First-principles data

Q: What does DFT-HSE06 give for monoclinic Cu$_2$ZnSiTe$_3$S (Cm, monoclinic)?
A: The calculated least direct gap is 1.27 eV, the calculated band gap with spin-orbit coupling is 1.01 eV and the calculated least direct gap with spin-orbit coupling is 1.16 eV.

Task: estimate the r²SCAN + SOC result for monoclinic Cu$_2$CdSnTe$_3$S (Cm, monoclinic).
Answer: valence spin splitting 84 meV, valence spin splitting coefficient α 1.8 eV Å, conduction spin splitting 26 meV and conduction spin splitting coefficient α 0.86 eV Å